the coincidence interface of Cu(111) with O-terminated α-Al2O3(0001), matched at 13:4 surface cells, rotated by 13.9°, Al2O3 strained by -4.2% and -4.2%
functional: PBEsol
remark: the same calculation in r2SCAN missed its lab check; an idealized interface; the partner is strained, as a thick film wouldn't be; the bare oxygen-rich face may have a lower form
work of separation W_sep without interfacial atom transfer: 4.94 J/m²

a-SiO2 (4.1 OH/nm²), reaction O-H* + HfI4 → O-HfI3* + HI at a full inhibitor layer of butylphosphonic acid (bound by BuPO3H2 + OH* → PC4H10O3* + H2O; 3.4 per nm²), less one molecule per cell,, cell footprint 1.45 nm²
functional: r2SCAN+rVV10
remark: an unconfirmed saddle; one patch of a glass that a learned potential made; the slab has a lower form
reacting H···I separation at the transition state: 1.68 Å
reacting Hf···O separation at the transition state: 2.12 Å
reacting O···H separation at the transition state: 1.67 Å
reacting Hf···I separation at the transition state: 3.09 Å

MgAl2O4 spinel (space group Fd-3m, cubic), arsenic atom occupying an aluminum lattice site
functional: r2SCAN
Bader charge of the As atom in charge state +2: 2.89 e
Bader charge of the As atom in charge state 0: 1.69 e
Bader charge of the As atom in charge state -2: 0.46 e
Bader charge of the As atom in charge state -3: -0.20 e
Bader charge of the As atom in charge state -4: -0.85 e

Ru(0001) (clean), band of the C-H stretch of CH3 bonded to N (the 5th highest in wavenumber of 5 such; one mode per cell) at the reacting site after the step Hf(NMe2)4 → Hf(NMe2)3* + NMe2*, cell covering 1.0 square nanometres
functional: PBEsol
remark: the product may have lower forms
average interatomic distance in the bonds that stretch: 1.130 Å

interstitial hydrogen in low-density amorphous InGaZnO4 (5.53 g/cm³), number of atoms: 168, sample index: 4, Fermi level: CBM, reference: ½H2
functional: HISS
remark: a learned potential made the glass; not checked against measurements; includes a lasting rearrangement of the glass
E_form at the most stable site (OH beside 2 trapped e⁻, q = -1): -0.60 eV

gaseous SiH3, name: silyl radical
functional: ωB97X-D3(BJ)
net atomic charge of silicon in the Hirshfeld scheme: 0.20 e
Hirshfeld atomic charge of each H: -0.07 e
Hirshfeld spin density on Si: 0.86
Hirshfeld spin population on each H atom: 0.04

AlMe3 adsorbed on GaN(10-10), with one F on each top Ga and one H on each top N, molecular adsorption, coverage 1.01 nm⁻²
functional: r2SCAN+rVV10
remark: not checked against measurements; counts from the monomer, though the vapour can be largely dimers; at best metastable, as a reacted form is lower in r2SCAN+rVV10
adsorbate binding energy E_b (more negative = stronger binding): -1.14 eV

Rh(acac)2/Rh(111), acac: acetylacetonate
functional: rev-vdW-DF2
shortest rhodium-rhodium bond from adsorbate to surface: 2.64 Å
shortest C-Rh distance (adsorbate C, surface Rh): 2.16 Å
shortest O-Rh distance (adsorbate O, surface Rh): 2.14 Å
largest C-C bond length inside the adsorbate: 1.52 Å
maximum Rh-O bond length within the adsorbate: 2.07 Å
maximum C-O bond length within the adsorbate: 1.39 Å

MoO2F2 adsorbed on Mo(111)
functional: optB88-vdW//rev-vdW-DF2
remark: the same calculation in rev-vdW-DF2 missed its lab check on binding energies
harmonic-oscillator adsorption free energy at 10 Pa, 200 °C: -4.02 eV
harmonic-oscillator adsorption free energy at 10 Pa, 300 °C: -3.73 eV
harmonic-oscillator adsorption free energy at 10 Pa, 400 °C: -3.44 eV

a-SiBCN (8 at.% H, Si28B24N54C8H10 supercell), reaction B-N + NH3 → B-NH2 + H-N of one molecule with one B-N bond, one scissile bond of 1.51 Å chosen for a low-energy product, 3 N around the attacked B, 1 B and 2 Si around the leaving N at 96° and 105° to the scissile bond
functional: PBE0-D3(BJ) on r2SCAN+rVV10 geometries
remark: the glass is a bond-switching model; this glass's gap and easiest reactions may be those of defects; the search may have missed a lower form
theoretical zone-centre energy gap of the cell at the reaction's saddle point: 3.85 eV

amorphous In-Ga-Zn oxide (In:Ga:Zn = 10:1:1), O atom (neighbours In at 2.06 Å (which has 5 O), In at 2.08 Å (6 O), In at 2.18 Å (5 O)), defect-free, quenched sample 3, 1 eV broadening, energy scale calibrated to ZnO's measured peak
functional: r2SCAN with a full core hole
remark: not checked against measurements; a learned potential made the glass
O K-edge absorption intensity at the top of peak 1 of 4 (as a cross section): 0.95 Mb
σ_peak (O K-edge, 2nd of 4 peaks): 0.84 Mb
photoabsorption cross-section σ at the 3rd of 4 O K-edge peaks: 0.43 Mb
O K-edge NEXAFS peak height (absolute cross section, 4th of 4 peaks): 0.42 Mb

am-Ga2O3, Ga atom (neighbours O at 1.76, 1.83, 1.86 and 1.90 Å; nearest metal Ga at 2.71 Å; 3.0 Å from the defect) at an O vacancy (charge +2; the missing O was bonded to 3 Ga; nearest metals Ga at 2.1 Å, Ga at 2.4 Å, Ga at 3.0 Å, Ga at 3.2 Å and Ga at 3.5 Å)
functional: LAK on r2SCAN geometries
remark: such values missed their lab check; a learned potential made the glass; the structure isn't a minimum in HSE06; includes a lasting rearrangement of the glass
⁷¹Ga quadrupolar coupling constant C_Q: -24.9 MHz
η (EFG): 0.28

4H-SiC (space group P63mc, hexagonal), phosphorus atom occupying a carbon lattice site, 4H structure, k site of the C sublattice, defect charge +1, 1e20 defects per cm³, phonon-carrier scattering excluded
functional: r2SCAN + T-matrix and Boltzmann transport
remark: this method missed its lab check on dopants that give free carriers
average defect scattering rate of 2 THz phonons from mass contrast alone: 0.033 ns⁻¹
average defect scattering rate of 3 THz phonons from mass contrast alone: 0.18 ns⁻¹
average defect scattering rate of 4 THz phonons from mass contrast alone: 0.65 ns⁻¹
average defect scattering rate of 6 THz phonons from mass contrast alone: 5.0 ns⁻¹
average defect scattering rate of 8 THz phonons from mass contrast alone: 26 ns⁻¹
average defect scattering rate of 12 THz phonons from mass contrast alone: 17 ns⁻¹

the reaction Ti(Cp)* → Ti(cyclo[CCHCHCHCH])* + H* on N/Ti-terminated TiN(100)
functional: r2SCAN+rVV10//rev-vdW-DF2
remark: this method puts whole depositions too far uphill
ΔE of reaction with adsorbates at infinite separation: 0.74 eV

cubic rocksalt (B1) Al0.75Sc0.25N doped with hafnium on 18.8% of the cation sites, charge-balanced by vacancies on 6.25% of the cation sites, stress-free, Al24Sc12Hf9N48 SQS supercell, one configuration
functional: r2SCAN+rVV10
remark: this method missed its lab check
energy relative to the wurtzite phase: -8.7 meV per formula unit

Cu2O(100) with bridging OH at an areal density of 5.6/nm², standing in for copper's native oxide, reaction O-H* + HfCp2Me2 → O-Hf(C5H5)2Me* + CH4 (HfCp2Me2 = bis(cyclopentadienyl)dimethylhafnium), cell footprint 1.43 nm²
functional: r2SCAN+rVV10
transition-state Bader charge of the reacting O atom: -1.23 e
transition-state Bader charge of the reacting H atom: 0.50 e
transition-state Bader charge of the reacting Hf atom: 2.22 e
transition-state Bader charge of the reacting C atom: -0.46 e

CH2OH* -> HCHO* + H* on δ-Ni2Si(100) with Ni termination, in the b < a < c setting
functional: optB88-vdW//rev-vdW-DF2
remark: the same calculation in rev-vdW-DF2 missed its lab check
activation energy from the adsorbed reactant: 0.80 eV

amorphous Al2O3 with an areal fluorine density of 7.2 atoms/nm², etch step *AlF + HF(g) → *AlF-F + H (on 1 O) (HF splitting its H-F bond), at a site with one Al that starts bonded to F at 1.78, O at 1.80, O at 1.88, O at 1.88 and O at 1.88 Å, 1.11 nm² cell
functional: r2SCAN+rVV10
remark: a surface atom is also pulled from its site; one patch of a glass that a learned potential made; one site of one small amorphous model; the surface is metastable, as it has a lower form; charges from the smooth valence density
total QTAIM charge of the gas-derived atoms with the reaction products adsorbed: -0.18 e

a free-standing (100) film of 8 cation layers cut from anatase (I41/amd) TiO2, 2×1 cell, with 2 H2O taken up on each face per 72 Å² cell
functional: one-shot HSE06 on r2SCAN+rVV10 orbitals and geometries
remark: not checked against measurements; sensitive to the arrangement of H; one-shot gaps come out too wide in this compound; the k-mesh can miss a band edge
depth of the conduction band minimum below the vacuum level, averaged over both faces: 3.47 eV
theoretical VBM–CBM gap (counting any surface states): 4.33 eV

amorphous WO3 with 4.1 × 10¹⁴ OH/cm² (model of W native oxide), reaction Ru(tmm)(CO)3 → Ru(tmm)(CO)2* + CO (Ru(tmm)(CO)3 = tricarbonyl(trimethylenemethane)ruthenium) at a full inhibitor layer of acetic acid (bound by AcOH + OH* → C2H3O2* + H2O; 3.4 per nm²), less one molecule per cell,, surface cell area 1.46 nm², p = 10 Pa
functional: transition-state theory on optB88-vdW//r2SCAN+rVV10
remark: not checked against measurements; from a constrained structure, not a true saddle; one patch of a glass that a learned potential made; with estimated vibrations
decadic logarithm of the rate coefficient in s⁻¹ for reaction out of the adsorbed state at 250 °C: -3.7

polar orthorhombic (Pca21) ZrO2 with In on 6.25% of the cation sites and compensating vacancies on 1.56% of the O sites, stress-free, one quasi-random Zr30In2O63 cell, uniform polarization reversal with oxygen crossing the cation planes, through Pbcm
functional: LDA
remark: not checked against measurements
ferroelectric switching barrier: 147.2 meV per formula unit
energy of the switched state relative to the initial state, with the dopant sites unchanged: 12.0 meV per formula unit
spontaneous polarization P_s (half the switched charge along c): 67.2 μC/cm²

a-HfO2 (6.7 OH/nm²), reaction O-H* + Hf(MeCp)2Me(OMe) → O-Hf(MeCp)2(OMe)* + CH4 (Hf(MeCp)2Me(OMe) = methoxo(methyl)bis(methylcyclopentadienyl)hafnium) at a full inhibitor layer of acetic acid (bound by AcOH + OH* → C2H3O2* + H2O; 6.7 per nm²), less one molecule per cell,, cell footprint 1.19 nm²
functional: optB88-vdW//r2SCAN+rVV10
remark: not checked against measurements; a lower path may exist; a spectator ligand has slipped on or left its metal; a surface atom is drawn up, over an unknown barrier; an unconfirmed saddle; one patch of a glass that a learned potential made
apparent barrier (transition state vs. separated reactants): 0.72 eV
E_a from the adsorbed state: 1.76 eV
shift of the transition-state energy by the inhibitor, inhibited less uninhibited surface, each at its best site: 1.37 eV

C (space group Fd-3m), coherent twin boundary on (111), under 3% tensile strain along the plane's normal, counting the work against that constant stress, repeated every 36 Å
functional: TASK on r2SCAN geometries
remark: not checked against measurements; a shift away from the gap comes only from the repetition
theoretical band gap reduction: -0.040 eV
valence-band offset relative to the perfect crystal (positive when the edge is higher): 0.018 eV
ΔE_c relative to the perfect crystal (positive = higher in energy): 0.058 eV

Zn at the Σ11 (113)[1-10] symmetric tilt grain boundary in fcc Cu, one solute atom per 0.85 nm²
functional: RPBE
remark: only its sign in r2SCAN was checked against measurements
Rice-Wang strengthening energy per solute atom (positive = strengthening, negative = embrittling), solute in its most stable site on either fracture surface: -0.20 eV

gas-phase reaction Ru(C2H5)Cp(CO)2 + SiH(NH2)3 → RuH(C2H5)(CO)2 + Si(NH2)3(cyclo[CHCHCHCHCH]), second reactant: a molecular model of a hydride on nitride; surface modeled: silicon nitride
functional: ωB97X-D3(BJ) (ωB97X-V for some structures)
298 K reaction entropy at 1 bar: 28.1 J/(mol K)
zero-point energy correction to the reaction enthalpy: -9.8 kJ/mol

fourth transition state in the aqueous cleavage of the Si-O bond of Si(OSi(OH)3)F2-OSi(OH)3 (a cluster model of SiO2) by F⁻, 3 further explicit waters, etchant at 1 mol/L, associative path; at this point: H transfer
functional: ωB97M-V/SMD//B3LYP-D4
Si–O(leaving group) Wiberg bond index: 0.56
intrinsic atomic orbital partial charge on the central silicon atom: 1.92 e
leaving O atom charge (IAO): -1.04 e

the gas-phase reaction Zr(MeCp)2Me(OMe) + HF → Zr(MeCp)2MeF + MeOH
functional: r2SCAN-D4//PBE0-D3(BJ)
remark: not checked against measurements
reaction enthalpy change, ΔH_rxn (298 K): -52.8 kJ/mol

gas-phase dissociative ionization e⁻ + SiMe3(OH) → SiMe3 + OH⁺ + 2 e⁻
functional: B2GP-PLYP-D3(BJ)//ωB97X-D3(BJ)
remark: not checked against measurements
thermochemical threshold at 0 K: 18.48 eV

hydroxylated monoclinic ZrO2(-111) surface (4.5 bridging OH/nm²), O atom (bonded to Ru; accepting an H bond from O; one of 2 alike) of intact adsorbed RuO4, surface coverage 0.75 nm⁻²
functional: HSE06 ΔSCF on r2SCAN+rVV10 geometries
remark: not checked against measurements; a bond of the surface opens; less sure, as electrons probably drifted into a level that the hole pulls down
O 1s core-level shift (CLS) from the line of O bound to Ru in gas-phase RuO4: -3.48 eV

the aqueous cleavage of the In-O bond of In(OH)F(H2O)-OIn(OH)2(H2O) (a cluster model of In2O3) by H2O2 (keeping its O-O bond), 3 further explicit waters, etchant at 1 mol/L, a path on which the metal first binds the new group
functional: ωB97M-V/SMD//B3LYP-D4
remark: this method missed its lab check; the metal has fewer neighbors than in many solids, so may react far more easily than its film; the metal may hold too few waters; ωB97M-V's barriers on metals are below measured ones; forms with a further bridge, which can be much lower, were left out
gas-phase electronic component of the free-energy barrier at 25 °C: 11.1 kJ/mol
continuum solvation correction ΔΔG_solv to the free-energy barrier at 25 °C: 46.4 kJ/mol
contribution of the zero-point energy change to the free energy of activation at 25 °C: -4.9 kJ/mol
ΔH_therm contribution to ΔG‡(25 °C): -1.8 kJ/mol
entropic contribution (−TΔS‡) to the Gibbs free energy of activation at 25 °C: 2.6 kJ/mol

CoCp(CO)2 adsorbed on bare NiSi(010), in the setting Pnma, whose b is the shortest axis, molecular adsorption, coverage 0.89 nm⁻²
functional: r2SCAN+rVV10
remark: partly dissociated, with a bond stretched by over 18%; the thin slab distorts; the surface is metastable, as it has a lower form; a bond of the surface opens
shortest adsorbate–surface Co–Ni distance: 2.44 Å
shortest adsorbate–surface Co–Si distance: 2.25 Å
shortest adsorbate–surface C–Ni distance: 1.90 Å
shortest adsorbate–surface C–Si distance: 1.98 Å
largest-magnitude change in Co-C bond length on adsorption (signed): 1.581 Å
largest Δd(C-C) on adsorption: 0.109 Å

single W adatom on a MoSe2 monolayer
functional: HSE06//r2SCAN+rVV10
remark: the same calculation in r2SCAN+rVV10 missed its lab check on barriers; the adatom is metastable, as it's lower once it enters or rearranges the surface; it may sink or react before it hops
surface migration energy by the hopping mechanism, easiest direction: 0.306 eV